Simulation summary

hydroxyl-terminated monoclinic HfO2(-111) with 2.3 terminal and 2.3 bridged OH per nm², band of the O-H stretch of hydrogen-bonded OH bonded to two Hf (one mode per cell) at the reacting site before the step O-H* + AlEt3 → O-AlEt2* + C2H6, cell area 1.3 nm² / r2SCAN+rVV10 (remark: such values missed their lab check in r2SCAN+rVV10; rough for a hydrogen-bonded group) / anharmonicity-corrected wavenumber (Morse model): 2816 cm⁻¹
AlN(10-10), with one NH2 on each top Al and one H on each top N, band of the symmetric N-H stretch of weakly hydrogen-bonded NH2 bonded to Al (2 modes per cell) at the reacting site after the step N-H* + N-Hf(NH2)3* → (N)2Hf(NH2)2* + NH3 (earlier: HfCl4 binds at N-H and loses Cl as HCl, then NH3 replaces the grafted group's Cl with NH2, releasing HCl (three times)), 0.9 nm² cell / r2SCAN+rVV10 (remark: the product may have lower forms; rough for a hydrogen-bonded group) / anharmonicity-corrected wavenumber (Morse model): 3328 cm⁻¹